DFT results

When the (010) surface of PbCuF4 (C2/m) (11.5 Å film) is calculated with LDA+U (remark: doubtful: the cells may differ in a second way, such as a distortion that only some of them made, so their differences needn't come from the stated change), the electron affinity is 6.20 eV.

We ran SevenNet-l3i5 (machine-learned potential) on Fe3Ir (R-3m) (remark: without LO-TO splitting) and found that its highest zone-center phonon is 265 cm⁻¹.

When Bi2CsRbS4 (100) (C2) (7.8 Å thick film) is calculated with DFT (PBEsol), the surface energy is 0.14 J/m².

When Se at the Br position (next to 5 Cs and 1 Rb) in Br4Cs3Rb (Cmmm) (on 1 of 16 sublattice sites) is calculated with hybrid DFT (HSE06), the calculated widest gap near the Fermi level is 2.567 eV, the calculated gap between filled and empty levels is 1.611 eV and the net spin moment of the cell is 1 μB.

We ran hybrid DFT (HSE06) on CuAg3Ge2S6 (P1) and found that its formation energy is -0.33 eV per atom.

We ran DFT (r2SCAN) on Bi3SbTe6 (P21/m) and found that its volume is 37.1 Å³ per atom.

When CoNi4 (10-11) (R-3m) (4.2 Å thick film) is calculated with DFT (PBEsol), the calculated band gap is 0.00 eV.

When MgS3Zn2 (010) (Imm2) (5.8 Å thick film) is calculated with WC, the ionization energy is 6.39 eV.

We ran rVV10 on SSeW3 (Cmcm) and found that its volume is 18.1 Å³ per atom.

We ran DFT (r2SCAN) on neutral antisite Pt on the Sb sublattice in PtSbSi (Pbca) (24-atom supercell) and found that its mean outward shift of the defect site's first shell of neighbours is -0.003 Å and its largest shift of a host atom is 0.233 Å.

When neutral antisite Pt on the Zn sublattice in Pt6WZn (P4/mmm) (32-atom cell, chemical potentials of the pure elements) is calculated with hybrid DFT (HSE06) (remark: doubtful: it includes the strain energy of another functional's geometry), the formation energy is 1.91 eV.

We ran DFT (PBEsol) on the (010) surface of K2SrCd2O4 (C2/m) (3.7 Å film) and found that its surface energy is 0.53 J/m².

We ran DFT (PBEsol) on a neutral Co interstitial in HfCoSi (Pnma) (24-atom cell, from the pure elements) and found that its formation energy is 2.34 eV.

When Zn at the Ni position in CuNi3S8 (R-3) (on 1 of 6 sublattice sites) is calculated with hybrid DFT (HSE06) (remark: doubtful: it includes the strain energy of another functional's geometry), the substitution energy is -6.23 eV.

We ran DFT (r2SCAN) on vanadium at the Fe position in L12 FePd3 (on 1 of 8 sublattice sites) and found that its lattice constant a is 3.863 Å, its mean distance from the doped site to its 12 nearest neighbours is 2.734 Å and its change in volume per atom is 0.207 %.

When the (110) surface of NiZnAl4 (I41/amd) (4.1 Å film) is calculated with hybrid DFT (HSE06), the work function is 4.34 eV.

When Fe2Ni9Ta (P4/mmm) is calculated with DFT (PBEsol), the density of states within about 0.4 eV of the Fermi level is 0.757 states/eV per atom, the spin polarisation near the Fermi level is -44.77 % and the largest spin moment on one atom is 3.021 μB.

When Bi substituting for Se (next to 1 Ta and 2 W) in Ta2NbWSe8 (Pmm2) (1 in 16) is calculated with r²SCAN+rVV10, the lattice constant a is 3.409 Å, the lattice constant b is 13.22 Å, the lattice constant c is 5.907 Å, the mean distance from the doped site to its 3 nearest neighbours is 2.933 Å and the change in volume per atom is 1.088 %.

We ran r²SCAN+rVV10 on Lu at the Bi position (3-fold site) in laitakarite (Bi4Se3) (on 1 of 16 sublattice sites) and found that its substitution energy is -0.78 eV.

When Si substituting for Sb in SbPS4 (C2221) (1 in 8) is calculated with DFT (r2SCAN), the lattice constant a is 6.941 Å, the lattice constant b is 9.203 Å, the lattice constant c is 9.813 Å, the mean distance from the doped site to its 4 nearest neighbours is 2.175 Å and the change in volume per atom is -1.580 %.

We ran DFT (r2SCAN) on Au4LaMgZn2 (R-3m) and found that its lattice constant a is 4.481 Å, its lattice constant c is 26.96 Å, its density is 11.49 g/cm³, its mean distance to the nearest neighbour is 2.769 Å and its shortest distance between two atoms is 2.708 Å.

We ran DFT (PBEsol) on Y substituting for Ca in CaRuO3 (P6322) (1 in 6) and found that its density of states within about 0.4 eV of the Fermi level is 0.572 states/eV per atom.

When CuLaO3 (100) (Pbcm) (8.0 Å thick film) is calculated with r²SCAN+D3(BJ), the electron affinity is 4.15 eV.

We ran r²SCAN+rVV10 on FeCo4 (I4/m) and found that its density of states within about 0.2 eV of the Fermi level is 0.737 states/eV per atom, its spin polarisation near the Fermi level is -63.60 % and its largest spin moment on one atom is 3.002 μB.